Calculated properties

1. Bi1 Hf4 Ni4 Sb3 in No. 25: rVV10 electronic density of states near the Fermi level (within about 0.4 eV) 0.648 states/eV per atom, relative energy E_rel (reference: Fmm2 ordering) -0.678 meV atom⁻¹
2. F6 Ra1 Rb1 in No. 143: r²SCAN (remark: doubtful: the cells may differ in a second way, such as a distortion that only some of them made, so their differences needn't come from the stated change) electronic density of states near the Fermi level (within about 0.4 eV) 0.374 states/eV per atom
3. Al3 Ga4 N3 Sb4 in No. 160: LDA electronic density of states near the Fermi level (within about 0.4 eV) 0.262 states/eV per atom
4. NbNi2CoAl2 in Pmma: HSE06 electronic density of states near the Fermi level (within about 0.4 eV) 0.427 states/eV per atom
5. Au1 Rh1 Sb2 Ta12 in No. 25, (001) plane strained biaxially by +0.8%: LDA electronic density of states near the Fermi level (within about 0.4 eV) 0.850 states/eV per atom
6. Ga2 In3 N7 Sc2 in No. 107, under an applied pressure of 2 GPa: PBEsol electronic density of states near the Fermi level (within about 0.4 eV) 0.082 states/eV per atom
7. Al7 N5 P2 in No. 160: optPBE-vdW electronic density of states near the Fermi level (within about 0.4 eV) 0.101 states/eV per atom
8. Sn2 Te6 Ti1 in No. 148, R-3 configuration, 67% heteroatomic pairs: rev-vdW-DF2 electronic density of states near the Fermi level (within about 0.4 eV) 0.724 states/eV per atom
9. Co1 In8 Sc2 in No. 123: HSE06 electronic density of states near the Fermi level (within about 0.4 eV) 0.359 states/eV per atom
10. Ti5Mo6Cu in Immm: PBEsol electronic density of states near the Fermi level (within about 0.4 eV) 1.217 states/eV per atom
11. C4 Hf1 Si2 W1 in No. 156, P3m1 configuration, 10% heteroatomic pairs: PBEsol electronic density of states near the Fermi level (within about 0.4 eV) 0.261 states/eV per atom, energy difference ΔE with respect to the P3m1 arrangement having 20% dissimilar-atom pairs -16.38 meV atom⁻¹
12. orthorhombic SrRuO3, +1.5% [100]/[010] shear strain: TM electronic density of states near the Fermi level (within about 0.4 eV) 0.859 states/eV per atom
13. Cu2 S4 Sn1 Zn1 in No. 40: PBEsol electronic density of states near the Fermi level (within about 0.4 eV) 0.301 states/eV per atom, relative energy E_rel (reference: I-4 ordering) 77.65 meV atom⁻¹
14. WMo2TaO8 in P2/m: PBEsol electronic density of states near the Fermi level (within about 0.4 eV) 0.420 states/eV per atom
15. In7 Ir4 Rh2 Sn1 in No. 6: SG4 electronic density of states near the Fermi level (within about 0.4 eV) 0.629 states/eV per atom
16. O8 Sr6 Ta1 in No. 225, (001) plane strained biaxially by -3%: revTPSS electronic density of states near the Fermi level (within about 0.4 eV) 0.310 states/eV per atom
17. Au1 Ca1 Cu1 Sn2 in No. 13: HSE06 electronic density of states near the Fermi level (within about 0.4 eV) 0.322 states/eV per atom
18. Ag3 Cu2 F7 in No. 139, under an applied pressure of 16 GPa: WC electronic density of states near the Fermi level (within about 0.4 eV) 0.279 states/eV per atom
19. Al2 Co1 Fe1 in No. 123, P4/mmm configuration, 33% heteroatomic pairs: PBEsol electronic density of states near the Fermi level (within about 0.4 eV) 0.772 states/eV per atom, spin polarization near E_F -40.33 %, max. atomic spin moment m_s 0.596 μB, magnetocrystalline anisotropy energy (positive for an easy axis) 0.000 meV atom⁻¹, MAE density (easy axis if positive) -0.001 MJ/m³, orbital moment m_orb of the most strongly magnetic element 0.031 μB
20. TaNb2SiC4 in P3m1, P3m1 order with 10% unlike pairs: PBEsol electronic density of states near the Fermi level (within about 0.4 eV) 0.419 states/eV per atom, energy difference ΔE with respect to the P3m1 arrangement having 40% dissimilar-atom pairs 0.251 meV atom⁻¹
21. Co1 Pt7 in No. 225, FM: PBEsol electronic density of states near the Fermi level (within about 0.4 eV) 1.348 states/eV per atom, spin polarization near E_F -31.38 %, max. atomic spin moment m_s 2.071 μB
22. Cr1 P1 Pt5 in No. 123, uud spin arrangement: LDA (VWN) electronic density of states near the Fermi level (within about 0.4 eV) 0.805 states/eV per atom, spin polarization near E_F 21.13 %, max. atomic spin moment m_s 2.931 μB, total energy with respect to the solution started from parallel spins 81.67 meV per Cr atom
23. In2 Pd1 Rh1 in No. 221: r²SCAN electronic density of states near the Fermi level (within about 0.4 eV) 0.477 states/eV per atom
24. ordered Zr0.5Ti0.5N in No. 5, (010) plane strained biaxially by -1.5%: PBEsol electronic density of states near the Fermi level (within about 0.4 eV) 0.384 states/eV per atom, strain-induced change in total energy 8.219 meV atom⁻¹, direction-averaged in-plane stress σ_ip (positive for tension) -8.653 GPa
25. Nb1 S1 Se7 W3 in No. 156: HSE12s electronic density of states near the Fermi level (within about 0.4 eV) 0.182 states/eV per atom
26. C1 V2 in No. 60, +2% [100] uniaxial strain: LDA electronic density of states near the Fermi level (within about 0.4 eV) 0.698 states/eV per atom
27. Ga1 Hf4 Mo1 in No. 124, in the unit cell of Hf4FeGa: r²SCAN electronic density of states near the Fermi level (within about 0.4 eV) 0.922 states/eV per atom
28. Mn1 Pt9 Ta2 in No. 123: r²SCAN electronic density of states near the Fermi level (within about 0.4 eV) 0.330 states/eV per atom, spin polarization near E_F -1.13 %, arithmetic mean of the Voigt and Reuss shear moduli 114.2 GPa, isotropic Young's modulus in the Voigt–Reuss–Hill (VRH) scheme 298.1 GPa, c11 380.9 GPa, c12 195.2 GPa
29. Al7 Ni1 Rh2 Ru4 in No. 12: HSE06 electronic density of states near the Fermi level (within about 0.4 eV) 0.198 states/eV per atom
30. Ge1 Ni9 Sb2 in No. 123, -1% [001] uniaxial strain: PBEsol electronic density of states near the Fermi level (within about 0.4 eV) 0.691 states/eV per atom, strain-induced change in total energy 0.668 meV atom⁻¹, uniaxial stress (tension positive) -1.782 GPa
31. FeCu2 in Fmmm, +0.75% biaxial strain in the (001) plane: r²SCAN (remark: not the ground state) electronic density of states near the Fermi level (within about 0.4 eV) 0.793 states/eV per atom, max. atomic spin moment m_s 2.758 μB
32. Al5 N6 Sc1 Zr12 in No. 189: PBEsol electronic density of states near the Fermi level (within about 0.4 eV) 0.521 states/eV per atom